Crystal & Case & Functional & Remark & q (E_VBM ≤ E_F ≤ E_CBM, In0.5Ga0.5As) [e] \\
\hline
interstitial O close to the interface of Al2O3 on the As-terminated (001) surface of In0.5Ga0.5As & 8.6 Å into the In0.5Ga0.5As from interface 1, the upper As-terminated (001) face of In0.5Ga0.5As against Al2O3, bonded to 1 As + 1 Ga at charge 0, bonded to 2 Ga + 2 In at charge -2 & HSE06 & one site in one model; shallow levels aren't counted & 0.00 \\